DFT results

Task: estimate the r2SCAN meta-GGA result for orthorhombic copper manganese sulfide (CuMnS2) (Pna2_1).
Answer: shear elastic modulus 18 GPa and modulus of elasticity 50 GPa

Q: What does r2SCAN meta-GGA give for monoclinic scandium titanium carbide (Sc3Ti3C4) (Cm)?
A: The shear elastic modulus is 106 GPa and the modulus of elasticity is 255 GPa.